PBE+D3(BJ) gives AlBNSb [P-6m2] (remark: doubtful) an average DOS within approximately ±0.2 eV of the Fermi level of 0.071 states/eV per atom.
GGA-PBE gives ScNb2AsS4 [P-3m1, #164] (remark: doubtful) an average DOS within approximately ±0.2 eV of the Fermi level of 0.258 states/eV per atom.
GFN1-xTB (tight binding) predicts that GaAlP2 [R3m] (remark: without LO-TO splitting) has a top zone-centre optical mode of 370 cm^-1.
r²SCAN gives Cr6C5 [C2/m, #12] an average of the 5 shortest interatomic distances from the Cr site of 2.007 angstrom.
PET-OMAD-S (machine-learned potential) predicts that Ag6SnGe [Pmm2, #25] (remark: without LO-TO splitting) has a top zone-centre optical mode of 156 cm^-1.
GGA-PBEsol gives W2MoO9 [P-3m1] (+1.2% biaxial strain in the (11-20) plane) a (11-20) out-of-plane strain of -0.954 %.
LDA (VWN) gives FePtPdNi [Pmmm, #47] ((010) in-plane biaxial strain of -4.5%) a computed Eg of 0.00 eV.
HSE06@PBE gives Sn2Ge2SeTe3 [Cm, #8] (+1.5% [001] uniaxial strain, lateral dimensions fixed) a computed smallest valence-to-conduction band gap at the same k-point of 0.745 eV.